First-principles data

| crystal | symmetry | case | functional | remark | result |
|---|---|---|---|---|---|
| interstitial hydrogen in amorphous gallium zinc oxide (Ga:Zn = 2:1) | - | mean over 10 sites with 1 Ga around the site, Fermi level at the conduction band minimum, against ½H2 | hybrid DFT (HSE06) | a learned potential made the glass; not checked against measurements | E<sub>f</sub> (q = -1, hydride only at q = -1) 0.55 eV |
| single hydrogen atom at an oxygen vacancy site in amorphous In-Ga-Zn oxide, cation ratio In:Ga:Zn = 4:2:3 | - | site average, E<sub>F</sub> at the conduction-band edge, referenced to ½O<sub>2</sub> and ½H<sub>2</sub> | HSE06 (relaxed in HSE06) | a learned potential made the glass; not checked against measurements | charged-state formation energy (q = +1) 3.06 eV |
| hydrogen interstitial near the heterointerface of an amorphous HfO<sub>2</sub> film on amorphous SiO<sub>2</sub> | - | amorphous SiO<sub>2</sub> layer, 0.8 Å away from interface 1, bonded to 1 oxygen when the charge is +1 and to 1 hafnium when it is -1, Fermi level at the top of the valence band of amorphous HfO<sub>2</sub>, with respect to H<sub>2</sub> molecules | DFT (r2SCAN) | one site in one model; not checked against measurements | ΔH<sub>f</sub> (q = +1) -2.18 eV |
| CCCCC on Ir(111) | - | - | RPBE//rev-vdW-DF2 | the same calculation in rev-vdW-DF2 missed its lab check | formation energy relative to CH<sub>4</sub>(g) and H<sub>2</sub>(g) 10.39 eV |
| nitrogen substituting for oxygen in amorphous indium gallium zinc oxide (In:Ga:Zn = 2:1:1) | - | O site with original O–In bond lengths of 2.10, 2.17, 2.19 and 2.38 Å, E<sub>F</sub> at the CBM, referenced to ½N<sub>2</sub> and ½O<sub>2</sub> | DFT (r2SCAN) | a learned potential made the glass; not checked against measurements, and a related check on crystals missed; a single hole may be bound too weakly; one site in one model | charged-state formation energy (q = 0) 4.60 eV |
| RhO(MeCp) adsorbed on Rh(211) | - | - | r²SCAN+rVV10//rev-vdW-DF2 | the same calculation in rev-vdW-DF2 missed its lab check; the slab's lower magnetic state isn't used | formation energy w.r.t. Rh(s) + CH<sub>4</sub>(g) + H<sub>2</sub>O(g) + H<sub>2</sub>(g) 5.21 eV |
| single F-for-O substitution in a low-density model of amorphous InGaZnO<sub>4</sub> at 5.53 g/cm³ | - | oxygen position formerly bound to gallium (1.91 Å) and zinc (2.01, 2.03, 2.19 Å), electron chemical potential at the CBM, atomic references ½F<sub>2</sub> and ½O<sub>2</sub> | HISS | a learned potential made the glass; not checked against measurements; one site in one model | charged-state formation energy (q = +1) -0.73 eV; charged-state formation energy (q = -1) -0.28 eV |
| vacant oxygen site near the boundary between amorphous Al<sub>2</sub>O<sub>3</sub> and the (-201) face of β-phase Ga<sub>2</sub>O<sub>3</sub> | - | 0.8 Å into the β-Ga2O3 from interface 2, at a site bonded to 3 Ga, Fermi level at the VBM of β-Ga2O3, against O2 molecules | HISS | one site in one model; not checked against measurements | ΔH<sub>f</sub> (q = +1) 1.41 eV; ΔH<sub>f</sub> (q = 0) 4.87 eV |
| fluorine substituting for oxygen in amorphous indium gallium zinc oxide (In:Ga:Zn = 2:1:2) | - | in place of an O atom that was bonded to Ga at 1.82 and 1.85 Å and Zn at 1.98 Å, Fermi level at the bottom of the conduction band, with 1/2 F<sub>2</sub> and 1/2 O<sub>2</sub> as references | DD-PBE0 | a learned potential made the glass; not checked against measurements; one site in one model | charged-state formation energy (q = +1) -0.48 eV |
| NH adsorbed on Mo(110) precovered with 12.5 NH per nm² | - | 1.12 nm² cell | RPBE//rev-vdW-DF2 | the same calculation in rev-vdW-DF2 missed its lab check on clean surfaces; the layer rearranges into a higher form than its reference, and a lower one may exist | formation energy relative to NH<sub>3</sub>(g) and H<sub>2</sub>(g) 0.10 eV; adsorption energy penalty vs. the clean surface (positive = weaker binding) 1.06 eV |
| N on O's site in amorphous In-Zn oxide (In:Zn = 1:3) | - | at an O site originally bonded to Zn at 1.92 Å, Zn at 2.15 Å, In at 2.17 Å, In at 2.43 Å, Fermi level at the conduction band minimum, against ½N2 and ½O2 | DFT (r2SCAN) | a learned potential made the glass; not checked against measurements, and a related check on crystals missed; one site in one model | charged-state formation energy (q = +1) 5.23 eV |
| O-precovered Ru(0001) (11.8 O per nm²) with adsorbed HCOO | - | lateral cell area: 1.02 nm² | r²SCAN+rVV10//rev-vdW-DF2 | the same calculation in rev-vdW-DF2 missed its lab check on clean surfaces | formation energy relative to H<sub>2</sub>O(g), CH<sub>4</sub>(g) and H<sub>2</sub>(g) 1.78 eV; adsorption energy penalty vs. the clean surface (positive = weaker binding) 1.05 eV |
| Ta((CH3)3CN)(HN(CH3)2)(NH2) adsorbed on N-terminated ε-TaN(10-11) | - | - | RPBE//rev-vdW-DF2 | the same calculation in rev-vdW-DF2 missed its lab check | formation energy w.r.t. Ta(s) + CH<sub>4</sub>(g) + NH<sub>3</sub>(g) + H<sub>2</sub>(g) 3.65 eV |
| SiClI adsorbed on Si-terminated IrSi(011) (axes b < a < c) | - | - | optB88-vdW//rev-vdW-DF2 | the same calculation in rev-vdW-DF2 missed its lab check | formation energy w.r.t. HCl(g) + SiH<sub>4</sub>(g) + HI(g) + H<sub>2</sub>(g) -3.36 eV |
| one added water molecule (whole or as two hydroxyls) in amorphous In-Ga oxide (In:Ga = 1:5) | - | at a site beside a void where it rests at charge 0 as two hydroxyls, with O bonded to Ga at 1.92 Å, Ga at 2.02 Å, and O bonded to In at 2.18 Å, In at 2.21 Å, Fermi level at the conduction band minimum, against water vapour | DFT (r2SCAN) | a learned potential made the glass; not checked against measurements, and a related check on crystals missed; without dispersion; one site in one model | charged-state formation energy (q = 0) -1.51 eV |
| cyclo-C(CHCH<sub>3</sub>)CCHCHCH/NiSi(111) (Ni/Si termination) | - | - | rev-vdW-DF2 | this method missed its lab check | formation energy relative to CH<sub>4</sub>(g) and H<sub>2</sub>(g) 6.25 eV |
| TaC | Fm-3m | neutral Ta vacancy | DFT (r2SCAN) | not checked against measurements | formation energy relative to bulk Ta 3.47 eV |
| nitrogen substituting for oxygen in amorphous indium gallium zinc oxide (In:Ga:Zn = 3:2:1) | - | O site, originally CN = 4 with r(O–Ga) = 1.85, 1.97 Å and r(O–In) = 2.25, 2.63 Å, E<sub>C</sub> − E<sub>F</sub> = 0, w.r.t. ½N<sub>2</sub> and ½O<sub>2</sub> | HSE06 (relaxed in HSE06) | a learned potential made the glass; not checked against measurements, and a related check on crystals missed; one site in one model | charged-state formation energy (q = +1) 5.88 eV; charged-state formation energy (q = 0) 4.59 eV |
| Hf/N-terminated HfN(100) with adsorbed Hf(NH<sub>2</sub>)Cl | - | - | RPBE//rev-vdW-DF2 | the same calculation in rev-vdW-DF2 missed its lab check; the program warned about an electronic state | formation energy w.r.t. Hf(s) + HCl(g) + NH<sub>3</sub>(g) + H<sub>2</sub>(g) -2.41 eV |
| Al(CH<sub>3</sub>)<sub>2</sub> on the Al/Ni-terminated (110) surface of NiAl at an initial CO coverage of 8.5 nm⁻² | - | lateral cell area: 0.94 nm² | r²SCAN+rVV10//rev-vdW-DF2 | the same calculation in rev-vdW-DF2 missed its lab check on clean surfaces | energy of formation from Al(s), CH<sub>4</sub>(g) and H<sub>2</sub>(g) 0.57 eV |
| Mo(NH2)F adsorbed on Mo/N-terminated β-Mo2N(001) | - | - | optB88-vdW//rev-vdW-DF2 | the same calculation in rev-vdW-DF2 missed its lab check | formation energy w.r.t. Mo(s) + HF(g) + NH<sub>3</sub>(g) + H<sub>2</sub>(g) -1.93 eV |
| O-O dimer formed by self-trapped holes (peroxide, defect charge +2) in an amorphous oxide with cation ratio In:Ga:Zn = 1:3:6 | - | on atoms within a few Å of an O site at the top of the valence band, originally bonded to Zn at 1.96 Å, Zn at 1.96 Å, Zn at 2.02 Å, Zn at 2.04 Å, Fermi level at the conduction band minimum, against the perfect film | DFT (r2SCAN) | a learned potential made the glass; not checked against measurements, and a related check on crystals missed; one site in one model; the holes would rather be in the valence band | charged-state formation energy (q = +2) 2.91 eV |
| O interstitial in amorphous In-Ga-Zn-O (In:Ga:Zn = 5:1:6) | - | site forming a peroxide in charge state 0, one O bonded to Ga (1.88 Å) and Zn (1.98 Å), the other to two Zn (1.98 and 2.01 Å), Fermi level at the CBM, relative to ½O<sub>2</sub> | DD-PBE0 | a learned potential made the glass; not checked against measurements, and a related check on crystals missed; a single hole may be bound too weakly; one site in one model; includes a lasting rearrangement of the glass | charged-state formation energy (q = -1) 0.10 eV |
| F-doped amorphous In-Ga-O (one F_O, In:Ga = 1:1) | - | O site whose first shell was Ga (1.89, 1.92, 2.20 Å) and In (2.16 Å), electron chemical potential at the CBM, atomic chemical potentials set by ½F<sub>2</sub> and ½O<sub>2</sub> | hybrid DFT (HSE06) | a learned potential made the glass; not checked against measurements; one site in one model | charged-state formation energy (q = +1) -0.90 eV |
| CH2C(CH2)NH2 adsorbed on Cu(111) | - | - | optB88-vdW//rev-vdW-DF2 | the same calculation in rev-vdW-DF2 missed its lab check | formation energy relative to CH<sub>4</sub>(g), NH<sub>3</sub>(g) and H<sub>2</sub>(g) 2.93 eV |
| Al/Rh-terminated RhAl(110) with adsorbed Rh(C<sub>2</sub>H<sub>5</sub>)(PF<sub>3</sub>)<sub>2</sub> | - | - | RPBE//rev-vdW-DF2 | the same calculation in rev-vdW-DF2 missed its lab check | formation energy w.r.t. Rh(s) + CH<sub>4</sub>(g) + HF(g) + PH<sub>3</sub>(g) + H<sub>2</sub>(g) -1.19 eV |
| F on O's site in amorphous In-Ga oxide (In:Ga = 1:2) | - | at an O site originally bonded to Ga at 1.93 Å, Ga at 1.95 Å, Ga at 1.97 Å, In at 2.15 Å, Fermi level at the conduction band minimum, against ½F2 and ½O2 | DFT (r2SCAN) | a learned potential made the glass; not checked against measurements; one site in one model; may include the glass's own relaxation | charged-state formation energy (q = +1) -1.07 eV |
| SiCl<sub>2</sub>I bound to the Si-terminated (210) face of HfSi (unit cell with b < c < a) | - | - | rev-vdW-DF2 | this method missed its lab check | formation energy w.r.t. HCl(g) + SiH<sub>4</sub>(g) + HI(g) + H<sub>2</sub>(g) -4.46 eV |
| adsorbed cyclo[CH<sub>2</sub>CH<sub>2</sub>CHCHCH<sub>2</sub>CHCHCH] on the Al-terminated θ-CuAl<sub>2</sub>(001) surface | - | - | RPBE//rev-vdW-DF2 | the same calculation in rev-vdW-DF2 missed its lab check | formation energy relative to CH<sub>4</sub>(g) and H<sub>2</sub>(g) 9.55 eV |
| Al(CH3CH(CH2)CH3)(N(CH3)2) adsorbed on Al-terminated γ-TiAl(110) | - | - | RPBE//rev-vdW-DF2 | the same calculation in rev-vdW-DF2 missed its lab check | formation energy w.r.t. Al(s) + CH<sub>4</sub>(g) + NH<sub>3</sub>(g) + H<sub>2</sub>(g) 4.33 eV |
| atomic C adsorbed on Al-terminated Al3Ti(110) | - | - | r²SCAN+rVV10//rev-vdW-DF2 | the same calculation in rev-vdW-DF2 missed its lab check | formation energy relative to CH<sub>4</sub>(g) and H<sub>2</sub>(g) 2.34 eV |
| Al(CH3CH(CH2)CH3)(MeCp) adsorbed on Al/Sc-terminated Al3Sc(111) | - | - | r²SCAN+rVV10//rev-vdW-DF2 | the same calculation in rev-vdW-DF2 missed its lab check; some starts fell apart, so it may be short-lived | energy of formation from Al(s), CH<sub>4</sub>(g) and H<sub>2</sub>(g) 8.71 eV |